First-principles data

tetragonal rutile SnO2, Ga–F defect pair (Ga_Sn–F_O), in its lowest form at each charge by hybrid DFT (HSE06) (remark: the supercell may bias an open shell's anisotropy; not checked against measurements) -> strain derivative of the defect formation energy, dE_f/dε, for biaxial tension in the (001) plane, q = +1, EF at the VBM 35 meV/%, dE_f/dε (uniaxial stress ∥ [100], tensile ε > 0, q = +1, EF = E_VBM) 7 meV/%
hexagonal WC [P-6m2], freestanding (10-10) thin film (t = 3.03 nm), 24 atomic layers, unlike faces with the top one C-terminated by DFT (r2SCAN) (remark: magnetic here, unlike the bulk, perhaps spuriously; functionals differ widely on its moments; another spin state competes) -> Fermi-level DOS per atom 0.200 states/(eV atom)
amorphous InGa3Zn2O8 with an amorphous HfO2 overlayer, O atom (bonded to 1 N at 1.23 Å and 1 Hf at 2.35 Å with an angle of 115°; bonded to the added N; 0.1 Å into the amorphous HfO2 from the interface) at an O vacancy with added N (charge +3; spin moment 2 μB; 0.1 Å into the amorphous HfO2 from the interface) in a stack by hybrid DFT (HSE06) (remark: one small model of the interface; includes a wider rearrangement of the stack; atoms move off their sites) -> q_IAO(O) in the ground state -0.22 e
pristine Pt(111), ordered monolayer of the carboxylic acid C12H25NO2 (R-COOH → RCOO* + ½ H2, R = 11-aminoundecyl), 3.75 molecules per nm², 1 per cell by rev-vdW-DF2 -> number of gauche defects in the chains 0 per cell, average number of bonds to the surface 2 per molecule, average adsorbate–substrate bond length d(O–Pt) 2.12 angstrom
bare Au(111), ordered monolayer of the phosphonic acid C2H7O3P (R-PO(OH)2 → RPO3H* + ½ H2, R = ethyl), 3.43 molecules per nm², 1 per cell by r2SCAN+rVV10 on rev-vdW-DF2 geometries (remark: not checked against measurements; without the herringbone reconstruction) -> ΔE_rxn per molecule (vs uncoated surface + gas, negative if favourable) -0.64 eV, work function of the bare surface 5.26 eV
hydroxylated m-HfO2(-111) surface (OH coverage: 2.3 nm⁻² terminal, 2.3 nm⁻² bridging), band of the bend of OH bonded to two Hf (the 4th highest in wavenumber of 4 such; one mode per cell) at the reacting site after the step O-H* + SiCl4 → O-SiCl3* + HCl, 1.3 nm² cell by DFT-PBEsol (remark: such values missed their lab check in r2SCAN+rVV10; the product may have lower forms) -> harmonic wavenumber 801 cm-1
hexagonal La2O3 [P-3m1], substitutional Y on the La site (Y_La), charge +1, spin 1/2, about C1 symmetry, nucleus: La with 7 O at 2.32 to 2.78 Å, 2.78 Å from the atom with the most spin by DD-PBE0 on HSE06 geometries -> Voronoi spin population of the atom -0.003 electrons
beta-Ga2O3 [C2/m], substitutional Ce on the Ga site (Ce_Ga), octahedral Ga site, charge +1, no free-carrier scattering, averaged over directions by r2SCAN + T-matrix and Boltzmann transport (remark: this method missed its lab check on dopants that give free carriers; the defect's scattering is probably a little low) -> concentration of defects at which the phonon thermal conductivity at room temperature falls by 10% 1.7e+19 per cm³, concentration of defects at which the phonon thermal conductivity at room temperature falls by 50% 3.4e+20 per cm³
gas-phase silylation Ir(acac)3 + SiH4 → Ir(SiH3)(acac)2 + Hacac, Hacac: acetylacetone (enol), acac: acetylacetonate by PW6B95-D3(BJ)//ωB97X-D3(BJ) (remark: not checked against measurements; part of the path wasn't followed, so the barrier may be higher) -> ΔH‡ (298 K, singlet path, vs. separated reactants) 84.3 kJ mol⁻¹
interstitial H near the GeO2/Ge(001) interface, 2.5 Å into the Ge from interface 2, bonded to 1 O at charge +1, bonded to 1 Ge at charge -1 by hybrid DFT (HSE06) (remark: one site in one model; its depth differs with its charge) -> total spin magnetisation in charge state +1 0.00 Bohr magnetons, shortest bond length of the H atom, to O, charge state +1 0.994 angstrom, intrinsic atomic orbital (IAO) partial charge of H in charge state +1 0.40 e
amorphous In-Zn mixed oxide with a molar In-to-Zn ratio of 2:1, O atom (bonded to 4 In at 2.13 to 2.41 Å) (the higher in coupling of 2 such), defect-free, quenched sample 7 by r2SCAN with semicore states (remark: such values missed their lab check; a learned potential made the glass) -> C_Q(¹⁷O) 1.86 MHz
non-crystalline In–Ga–Zn oxide with [In]:[Ga]:[Zn] = 5:1:3, In atom (bonded to 5 O and 1 H; to 6 O without the defect; 1.89 Å from the defect) at an O vacancy with one H 2.5 Å away (charge -1; as H on metal; the missing O was bonded to 2 In, 1 Ga and 1 Zn; the metals nearest to the vacant site are In at 1.8 Å, In at 1.9 Å, In at 2.7 Å, In at 3.3 Å and Ga at 3.6 Å) by LAK on r2SCAN geometries (remark: such values missed their lab check, which had only other elements; a learned potential made the glass; it may ionize in a larger cell; metals trap two of the electrons, and in HSE06 such forms are almost never as stable as charge +1) -> ¹¹⁵In NQCC (C_Q) 184 MHz
AlN (P63mc) with As on 2.78% of the N sites (1.3×10²¹ cm⁻³), periodic array of neutral dopants, at the undoped r2SCAN lattice, no spin-orbit coupling by TASK on r2SCAN geometries (remark: not checked against measurements; the valence band edge is ill-defined) -> theoretical As p gap-level centroid, E − E_VBM 0.84 eV, theoretical lower bound of the As p defect band in the gap, referenced to the VB edge 0.53 eV, theoretical top of the As p level in the gap, above the valence band edge 1.13 eV, occupancy of the As p level in the band gap 100 %, fraction of the As p level in the band gap residing on As 39 %
pristine Mo(110), surface Mo atom (bonded to 10 Mo, and to 2 C of the adsorbate; level with the adsorbate-free surface's top heavy atom) beside intact adsorbed CoCp2, coverage 0.89 per nm² by RPBE ΔSCF on r2SCAN+rVV10 geometries (remark: its lab check passed, but had no case like this; partly dissociated, with a bond stretched by over 18%) -> Mo 3d5/2 core-level binding energy relative to EF (calibrated against one experimental peak) 227.75 eV, Mo 3d5/2 core-level shift with respect to the substrate line -0.15 eV
polar orthorhombic Hf0.5Zr0.5O2(111) thin film (space group Pca2_1) with platinum (111) top and bottom electrodes shorted together, 6 cation planes thick, ordered alloy, fcc Pt strained to fit the film, abrupt single-domain model, polarization counted from cubic fluorite, with 1/2 O removed for each outermost cation at its top interface, at the top electrode by PBEsol with a finer k-mesh on r2SCAN+rVV10 geometries (remark: the same calculation in r2SCAN+rVV10 missed its lab check; an electrode reconstructed; includes any change in the interface's bonding) -> electron barrier change ΔΦn upon polarization switching (away from the electrode minus toward it) -0.05 eV
vacant O site with 2 N occupying 2 adjacent O sites, near the amorphous HfO2/amorphous SiO2 interface, 0.3 Å into the amorphous HfO2 from interface 1 by hybrid DFT (HSE06) (remark: one site in one model; includes a wider rearrangement of the stack; this method missed its lab check) -> (0/-2) charge transition level above the VBM of amorphous HfO2 4.68 eV
non-crystalline In–Ga–Zn oxide with [In]:[Ga]:[Zn] = 1:4:1, O atom (bonded to 3 Ga; 3.78 Å from the defect) at interstitial H (charge +1; as a hydroxyl; nearest metals Ga at 2.3 Å, Zn at 2.4 Å, Zn at 2.4 Å, Ga at 2.7 Å and Ga at 3.0 Å) by LAK on r2SCAN geometries (remark: such values missed their lab check; a learned potential made the glass) -> C_Q(¹⁷O) 5.81 MHz
hydroxylated α-cristobalite SiO2(101) (single silanols, 4.9 OH/nm²), band of the bend of OH bonded to Si (mixed with the Si-O stretch of OH bonded to Si; motion of the slab's own bonds; the lower in wavenumber of 2 such; one mode per cell) at the reacting site before the step O-SiMe3* + BCl3 → O-BCl2* + SiMe3Cl (earlier: SiMe3(NMe2) binds at O-H and loses NMe2 as HNMe2), 1.6 nm² cell by rev-vdW-DF2 (remark: not checked against measurements) -> IR intensity per cell with the field normal to the surface 0.2 km/mol
otherwise clean (001) surface of GaAs in the β2(2×4) structure, reaction SiH3* → SiH2* + H* (decomposition of an adsorbed fragment; the group's H moves to a surface As atom that is three or more bonds from its site, and its Si atom bonds to a surface Ga atom that is two bonds from its site) at a threefold atom at the trench's edge and the dimer atom that it bears (Ga-SiH3 and As-H), 2.55 nm² cell by rev-vdW-DF2//r2SCAN+rVV10 (remark: r2SCAN+rVV10 missed its lab check on barriers) -> activation barrier 1.63 eV, reverse activation energy 0.68 eV
wurtzite AlN [P63mc], Zr–Ga defect pair (Zr_Al–Ga_Al), charge 0, spin 1/2, about Cs symmetry, nucleus: N with 2 Al at 1.86 Å, 1 Ga at 1.92 Å and 1 Zr at 2.20 Å, 2.2 Å from the atom with the most spin by DD-PBE0 on HSE06 geometries -> ¹⁴N Fermi contact hyperfine constant -2.82 MHz, dipolar hyperfine coupling T of ¹⁴N (A∥ = A_iso + 2T) 1.16 MHz, quadrupolar coupling constant CQ for nitrogen-14 0.98 MHz, Voronoi spin population of the atom 0.047 electrons
antipolar orthorhombic (Pbca) Hf0.5Zr0.5O2 with Lu on 6.25% of the cation sites and compensating vacancies on 1.56% of the O sites, clamped to the polar phase's (111) plane at 0% biaxial strain, in its own lowest orientation, one quasi-random Hf15Zr15Lu2O63 cell by DFT-PBEsol (remark: not checked against measurements) -> relative energy with respect to the ferroelectric Pca2_1 film -10.8 meV per formula unit
elementary step HCHO* → CH2* + O* on EtCp-covered Ir(111) (1.9 EtCp nm⁻²), 1.61 nm² cell by harmonic transition-state theory on r2SCAN+rVV10//rev-vdW-DF2 (remark: the same calculation in rev-vdW-DF2 missed its lab check on clean surfaces' barriers; any barrier to entering the layer is left out) -> log10(sr) at 300 °C, with sr the reactive sticking coefficient without blocking by the layer -2.2
aqueous hydrolysis of the silicon model compound SiH2(SiH3)-SiH3 at the Si-Si bond, 2 further explicit waters, in pure water, direct path with no adduct by ωB97M-V/SMD//B3LYP-D4 (remark: this method missed its lab check; the change with temperature is unreliable) -> Gibbs free energy barrier at 80 °C (largest rise from the reactants or any preceding minimum) 160.4 kJ mol⁻¹, base-10 logarithm of the per-bond Eyring rate (s⁻¹) in neat water at 80 °C -10.9, Gibbs free energy barrier at 160 °C (largest rise from the reactants or any preceding minimum) 173.7 kJ mol⁻¹, base-10 logarithm of the per-bond Eyring rate (s⁻¹) in neat water at 160 °C -8.0
Si0.5Ge0.5(001)/SiO2 interface with Si0.5Ge0.5 pseudomorphically strained to Si, Si dangling bond (backed by two Si and one Ge, a model of the Pb1 centre) near the interface, 1.0 Å into the Si0.5Ge0.5 from interface 1, total charge 0, reaction: Si• + H2O → Si-OH + H by LC-ωPBE (remark: one path at one site in one model; the bonds that change differ from those named; the released atom ends up bonded, not free; an end point may not be fully relaxed; not checked against measurements) -> energy of the initial state with respect to the neutral dangling bond plus free H2O -0.09 eV, energy of the transition state with respect to the neutral dangling bond plus free H2O 1.74 eV